DFT results

At the r2SCAN-D4/SMD//B3LYP-D4 level, H2O2-mediated oxidation of the SiGe model compound Ge(SiH3)(OH)2–H at the Ge–H bond in water (explicit solvation by 3 extra waters, 1 molar etchant, oxidation in more than one elementary step) (remark: this method missed its lab check; ωB97M-V's barriers for Ge and SiGe are far above those from measured etch rates) shows a Gibbs free energy of activation ΔG‡ at 25 °C for the greatest climb from the reactants or any previously reached minimum of 102.8 kJ mol⁻¹ and a log10 k (Eyring, per bond, k in s⁻¹, 25 °C, 1 M etchant) of -5.2.
According to r2SCAN molecular dynamics, the recoil ejection of Zn from the surface of OH-bearing amorphous InGaZnO4, rearranged (14.99 eV Zn recoil perpendicular to and away from the surface, site 1.66 Å below the outermost atom, 4 Zn–O surface bonds, cell area 1.16 nm², 0 K, one run) (remark: a learned potential made the glass) has a net potential-energy increase ΔEp after 8.13 fs of 0.88 eV, a net potential-energy increase ΔEp after 16.71 fs of 2.02 eV, a net potential-energy increase ΔEp after 24.19 fs of 3.10 eV, a net potential-energy increase ΔEp after 33.19 fs of 4.62 eV, a net potential-energy increase ΔEp after 43.69 fs of 6.25 eV and a net potential-energy increase ΔEp after 55.69 fs of 7.48 eV.
According to LDA on r2SCAN+rVV10 geometries, a substrate-free film of 8 cation planes cut parallel to (100) from a halite-type AlN crystal (Fm-3m) (2×2 supercell, 3 H2O adsorbed on each surface per 32 Å² cell) (remark: the same calculation in r2SCAN+rVV10 missed its lab check; it may have no barrier to the lower form; only metastable) has a γ_surf (mean of both faces, relative to the crystal and free H2O at 0 K) of -1.47 J/m^2 and a binding energy per adsorbed H2O relative to the pristine film (negative for favorable binding) of -2.144 eV.
According to RPBE//rev-vdW-DF2, the reaction SiIOH* → SiOH* + I* on Si-terminated Mo5Si3(110) (remark: not checked against measurements) has a reaction energy relative to isolated adsorbed species, without coadsorbate interactions of -0.52 eV.